DFT results

Within BLYP, the YTi2Al4 (1 0 0) surface (I4/mmm) (thickness t = 6.8 Å) is found to have a vacuum work function of 3.99 eV.
Vanadium incorporated on the hafnium sublattice (site 1 of 4) in TiHf4NbC6 (P3m1) (1 in every 16 substituted) was studied in PBEsol, where its substitution energy equals 1.58 eV.
Y substituting for Pd in PdSe2 (Pa-3) (1 in 8) was studied in r2SCAN+D3(BJ)-ATM+SOC (remark: doubtful: it includes the strain energy of another functional's geometry), where its substitution energy equals -2.93 eV.
Within r²SCAN, the (11-20) surface of Ag3Cu2 (R-3m) (11.1 Å film) is found to have a density of states within about 0.2 eV of the Fermi energy of 0.322 states/eV per atom.
Within LDA, the Zr5Ni2 (1 0 0) surface (C2/c) (thickness t = 7.6 Å) (remark: doubtful: it includes the strain energy of another functional's geometry) is found to have an E_surf of 2.04 J/m².
the HfIrCuAl (1 1 0) surface (F-43m) (thickness t = 6.6 Å) was studied in r²SCAN, where its E_surf equals 1.81 J/m².
Within TM, a slab model of the (110) surface of Mg2AuAg (ca. 9 Å thick, outermost silver exchanged for palladium) (remark: doubtful) is found to have a density of states within about 0.2 eV of the Fermi energy of 0.399 states/eV per atom.
Within WC, Pd8Sn3Pb (Pm) (remark: doubtful: it includes the strain energy of another functional's geometry) is found to have a formation enthalpy of -0.44 eV/atom.
A slab model of the (110) surface of RuB2 (roughly 7 angstroms thick) was studied in LDA, where its calculated electronic band gap equals 0.00 eV.
Within LDA, ZrNiCuSi2 (I-4m2) is found to have a density of states within about 0.2 eV of the Fermi energy of 0.277 states/eV per atom.
Within rMS-RPBEl, the AgCdGaTe3 (0 1 0) surface (Cm) (thickness t = 8.9 Å) is found to have an ionization potential of 5.06 eV.
Within HSE06, BeCd3SeTe3 (Cm) is found to have a calculated electronic band gap of 1.65 eV.
the MoPd2Ge3 (0 1 0) surface (Pmc21) (thickness t = 9.3 Å) was studied in HSE12s, where its calculated electronic band gap equals 0.00 eV.
Within r²SCAN, BaCa4Te3Se2 (Cm) (remark: doubtful) is found to have an average electron effective mass of 0.39 m₀.
Zn_Mg in MgMnAu2 (P4/mmm) (1 in every 8 substituted) was studied in PBEsol, where its substitution energy equals 0.71 eV.
V substituting for Nb in NbRhCu4 (F-43m) (1 in 4) was studied in r²SCAN, where its density of states within about 0.4 eV of the Fermi energy equals 0.434 states/eV per atom.
the LuNi (0 1 0) surface (Pnma) (thickness t = 8.0 Å) was studied in HSE06, where its vacuum work function equals 3.65 eV.
Within PBEsol, the (010) surface of CsCl2 (C2/m) (4.7 Å film) is found to have a mean NN distance of 2.699 Å, a slab thickness between the outermost nuclei of 2.588 Å and a minimum distance between any two atoms of 2.168 Å.
Within BEEF-vdW, NiAlO4 (Pmmm) is found to have a density of states within about 0.4 eV of the Fermi energy of 0.593 states/eV per atom, a spin polarization near the Fermi level of -60.83 % and a largest single-site spin moment (m_max) of 0.312 μB.
Within PET-OMAD-S (machine-learned potential), the HfTa2MoC4 (0 1 0) surface (C2/m) (thickness t = 7.9 Å) is found to have an E_surf of 3.28 J/m².
In substituting for Fe in L10 NiFe (P4/mmm) (1 in 16) was studied in MACE-MPA-0 (machine-learned potential), where its substitution energy equals 0.71 eV.
Vac_Ir^0 (11-fold site) in ZrIr (P21/m) (32 atoms/cell) was studied in HSE06, where its density of states within about 0.4 eV of the Fermi energy equals 0.331 states/eV per atom.
layered perovskite Sr2RuO4 (I4/mmm) was studied in HSEsol, where its density of states within about 0.4 eV of the Fermi energy equals 0.355 states/eV per atom.
Within LMBJ, Ag_Mg in MgSiO3 post-perovskite (1 in every 12 substituted) is found to have a total spin moment m_s of the cell of 1 μB and a largest single-site spin moment (m_max) of 0.508 μB.
La3Rh2In3 (P31m) was studied in r²SCAN, where its cell length a equals 7.707 Å and its unit-cell edge length c equals 3.992 Å.
Within HSE06, Sc3AsTe3 (P21/m) is found to have a density of states within about 0.4 eV of the Fermi energy of 0.097 states/eV per atom.
Within rMS-RPBEl, the CaYAuAg (1 1 0) surface (F-43m) (thickness t = 10.1 Å) is found to have a density of states within about 0.2 eV of the Fermi energy of 0.774 states/eV per atom.
Within HISS, the W6Ag (10-10) surface (R-3) (thickness t = 3.4 Å) is found to have a calculated electronic band gap of 0.00 eV.
NaLiMnIBr3 (P1) was studied in r²SCAN, where its polycrystalline transverse sound velocity equals 0.920 km/s and its Debye temperature from elastic constants equals 95.42 K.
A 2D slab of SrCaI4 (P2/m) (1L) was studied in r2SCAN+D3(BJ) (remark: doubtful), where its average electron effective mass equals 0.59 m₀.
Ga_Bi in BiTaO4 (Pnc2) (1 in every 4 substituted) was studied in MACE-MPA-0 (machine-learned potential), where its substitution energy equals -0.42 eV.
Within HSE06, In2ZrTe3 (C2/m) is found to have a calculated electronic band gap of 0.00 eV.